Computed values

crystal & space group & system & functional & result \\
\hline
Pd$_{2}$Si$_{4}$TiW & P4/mmm, no. 123 & Cu$_\text{Pd}$ (14-fold site), 1 out of 8 & rev-vdW-DF2 & N(E) within ~0.4 eV of E$_{F}$ 0.459 states/eV per atom \\
(110) AuCuPtRu surface & Pmm2, no. 25 & d$_{slab}$ = 4.5 Å & DFT (PBE) & electron work function 5.2 eV \\